PBEsol gives cubic Si8Ge7C [F-43m] a volume of 20 Å³/atom.